Compound & Case & Theory & Remark & Result \\
\hline
delta-Al$_{3}$Ni$_{2}$ & - & RPBE + Boltzmann transport & the same calculation in r2SCAN missed its lab check & ρ$_{ph}$ along the a axis at 295 K 5.16 μΩ cm; phonon-limited electrical resistivity along c at 295 K 7.28 μΩ cm; phonon-limited electrical resistivity at 295 K, averaged over directions 5.71 μΩ cm \\
the reaction 1/2 [RuCl2(CO)3]2(g) + HCOOH(g) → Ru(s) + CO2(g) + 3 CO(g) + 2 HCl(g) & - & CCSD(T) with measured sublimation enthalpies & - & ΔH$_{rxn}$(298 K) 1.96 eV \\
bare Co(0001) & Ga atom (in C4H10Ga; bonded to 2 C, and to 3 Co of the surface) of reacted GaEt3 (split into C4H10Ga (on Co) and C2H5 (on Co)), coverage 1.19 per nm² & RPBE ΔSCF on r²SCAN+rVV10 geometries & not checked against measurements; other products may be lower & core-level Ga 2p3/2 binding-energy shift (relative to Ga bonded to 3 C in gaseous GaEt3, after adding the adsorbate-free surface's work function) -1.82 eV \\
neutral Ne atom interacting with a neutral S atom in vacuum & lowest-lying state found, classical elastic scattering, repulsive part of the interaction, vs. relative kinetic energy & scalar-relativistic LDA & not checked against measurements & σ$_{MT}$(E = 100 eV) 2.20 Å²; σ$_{MT}$(E = 300 eV) 1.29 Å²; σ$_{MT}$(E = 1000 eV) 0.571 Å²; σ$_{MT}$(E = 3000 eV) 0.227 Å² \\
the gas-phase reaction SiMeCl3 + HF → SiFCl3 + CH4 & - & CCSD(T)//PBE0-D3(BJ) & not checked against measurements; the barrier from the reactants' complex may be much higher & enthalpy of activation at 298 K (one step, relative to separated reactants) 179.9 kJ mol⁻¹ \\
β-Si3N4(0001) with 6.0 F and 6.0 NH per nm² & etch step (*N)SiF3 + CHF3(g) → *N(CHF2) + SiF4(g) (CHF3 breaking the last Si-N back bond; once the site has reacted with 2 HF), 1.50 nm² cell & HSE06-D3(BJ)//r²SCAN+rVV10 & not checked against measurements; a better way to the gas may need less & E$_{des}$(product) 0.30 eV \\
the Σ35 (513)[11-2] symmetric tilt grain boundary in rock-salt ZrN & - & RPBE & not checked against measurements & specific grain boundary energy 2.026 J/m² \\
adsorbate-free Mo(110) surface & ordered monolayer of the thiol C6H5F9S (R-SH → RS* + ½ H2, R = 1H,1H,2H,2H-perfluorohexyl), packing density 3.58 molecules/nm², 1 per supercell & optB88-vdW on rev-vdW-DF2 geometries & not checked against measurements; noisy by about 0.05 eV & work function Φ of the uncoated substrate 4.85 eV \\